Calculated properties

AlSb in F-43m by DFT (r2SCAN) → r2SCAN λ<sub>ep</sub> at a hole doping of 0.1 h⁺/atom 0.36, ω<sub>log</sub> (r2SCAN, 0.1 holes/atom) 14.3 meV, anisotropic T<sub>c</sub> at a doping of 0.1 holes per atom (r2SCAN) 0.3 K, r2SCAN T<sub>c</sub> for p-type doping of 0.1 holes per atom 0.3 K